compound	system	theory	quadrupole coupling constant C_Q(²⁷Al) [MHz]	Voronoi spin population of the atom [electrons]
corundum (Al₂O₃)	Tc_Al defect, charge -1, spin 1/2, about C3 symmetry, nucleus: Al with 6 O at 1.84 to 2.02 Å, 2.76 Å from the atom with the most spin, mean of 3 alike	PBEsol on HSE06 geometries	-1.37	0.002